Q: What does RPBE//r2SCAN+rVV10 give for the etch step (*O)3Si(CH3) + HF(g) + HF(g) → (*O)2SiF(CH3) + *OH + HF(g) (HF breaking the Si-O back bond, with a second HF as the proton's relay) on (101) α-cristobalite SiO₂ bearing 4.9 CH₃ groups bonded to Si per nm² (periodic slab with a lateral area of 1.63 nm²) (remark: r2SCAN+rVV10 missed its lab check on barriers; a better way to the gas may need less; a higher saddle may lie on the way; the saddle covers only a later part of the step)?
A: The effective barrier (largest energy rise from an earlier to a later state along the pathway, including desorption) is 1.67 eV.

Q: What does PBEsol ΔSCF on r2SCAN+rVV10 geometries give for a C atom (bonded to H and 3 F) of intact adsorbed CHF3 on hydroxylated monoclinic ZrO₂(1̄11) surface (4.5 bridging OH/nm²) (adsorption density 0.75 nm⁻²) (remark: its lab check passed, but had no case like this; less sure, as electrons probably drifted into a level that the hole pulls down)?
A: The C 1s binding energy (referenced to the vacuum level of the adsorbate-free surface, calibrated to one measured line) is 297.27 eV.

Task: estimate the LDA result for AlN (wurtzite), Zn content 8.33% and Ti content 8.33% of cation sites (uniform switching path through layered-hexagonal, (0001) film, ε_biax = -3%, one quasirandom Al₄₀Zn₄Ti₄N₄₈ cell) (remark: the same calculation in r2SCAN+rVV10 missed its lab check; real films switch at far lower fields).
Answer: forward intrinsic coercive field (maximum-slope estimate from the switching path) 45.0 MV/cm and Ec,int from the path's maximum slope, backward direction 44.5 MV/cm

Q: What does optB88-vdW//rev-vdW-DF2 give for conversion of adsorbed Mo((CH₃)₃CN)2(N(CH₃)₂)2 into Mo((CH₃)₃CN)2(CH₃NCH₂)(N(CH₃)₂)* plus adsorbed H on Mo(321), NH precoverage 9.0 nm⁻² (simulation cell of 1.67 nm² in the surface plane) (remark: the same calculation in rev-vdW-DF2 missed its lab check on clean surfaces' barriers; the layer rearranges into a higher form than its reference, and a lower one may exist; it may split as it lands; the search may have missed a lower arrangement of the layer)?
A: The forward activation barrier from the adsorbed reactant is 0.78 eV.